Calculated properties

Within HSE, Ba2Pd4AuSn3 (P-4m2) is found to have a heat of formation of -0.77 eV/atom.
Pd4Au3In2 (C2/m) was studied in HSE, where its heat of formation equals -0.49 eV/atom.
Within MACE-MPA-0 (machine-learned potential), Ba2SrAu3Zn6Ga3 (Fmm2) is found to have a heat of formation of -0.43 eV/atom.
In2GeTe (I-42d) was studied in r²SCAN+D3(BJ)-ATM+SOC, where its heat of formation equals -0.22 eV/atom.
Within r²SCAN, PbCd3SnTe5 (Cm) is found to have a heat of formation of -0.39 eV/atom.
Ti5GaSb2 (I4/mcm) was studied in r²SCAN-L (remark: doubtful: it includes the strain energy of another functional's geometry), where its heat of formation equals -0.55 eV/atom.
Na4GaI5 (C2/m) was studied in PET-MAD-S 1.6 (machine-learned potential), where its heat of formation equals -1.35 eV/atom.
Within PET-OMAD-S+D3(BJ) (machine-learned potential), ordered Mg0.4Hg0.6Te0.3S0.5Se0.2 (C2) is found to have a heat of formation of -0.55 eV/atom.
MgAuCu2 (I4/mmm) was studied in r²SCAN, where its heat of formation equals -0.21 eV/atom.
Within HSE, Al2Ti2GeO9 (C2/m) is found to have a heat of formation of -2.64 eV/atom.
Within PET-OMat-S (machine-learned potential), Ba2Pt2Au2BiAsSb2 (Pm) is found to have a heat of formation of -0.69 eV/atom.
Pt4Cu5 (I4/mmm) was studied in r²SCAN, where its heat of formation equals -0.11 eV/atom.
CsTaP2O8 (C2/m) was studied in LDA (remark: doubtful: it includes the strain energy of another functional's geometry), where its heat of formation equals -2.76 eV/atom.
Experiment gives Cr3C2 (Pnma) a formation enthalpy of -21.008 kcal/mol (298 K). Cr3C2 (Cmcm) was studied in GGA-PBEsol, where its heat of formation equals -0.17 eV/atom.
Within HSE, AgCu9 (Cmmm) (remark: doubtful: it includes the strain energy of another functional's geometry) is found to have a heat of formation of 0.04 eV/atom.
Ag4Hg2Sn2SOTe6 (Cm) was studied in r²SCAN, where its heat of formation equals -0.23 eV/atom.